Calculated properties

When the reaction HfCl4 → HfCl3* + Cl* at a full inhibitor layer of butyl(dimethylamino)dimethylsilane (bound by SiMe2(nBu)(NMe2) + H* → SiC6H15* + C2H7N; 2.5 per nm²), less one molecule per cell, on a-HfO2 (6.7 OH/nm²) (lateral cell area: 1.19 nm²) is calculated with r2SCAN+rVV10 (remark: an unconfirmed saddle; one patch of a glass that a learned potential made), the Bader charge of the reacting O atom at the transition state is -1.27 e and the Bader charge of the reacting Cl atom at the transition state is -0.71 e.

When the reaction O-[C3H9Si]* + Y(MeCp)3 → O-Y(MeCp)2* + [C3H9Si]MeCp (Y(MeCp)3 = tris(methylcyclopentadienyl)yttrium) at a full inhibitor layer of (dimethylamino)trimethylsilane (bound by SiMe3(NMe2) + H* → SiC3H9* + C2H7N; 2.8 per nm²) on a-SiO2 (4.1 OH/nm²) (lateral cell area: 1.45 nm²) is calculated with r2SCAN+rVV10 (remark: one patch of a glass that a learned potential made; the slab has a lower form), the Bader charge of the reacting O atom at the transition state is -1.65 e, the Bader charge of the reacting Si atom at the transition state is 2.87 e, the Bader charge of the reacting Y atom at the transition state is 2.02 e and the Bader charge of the reacting C atom at the transition state is -0.37 e.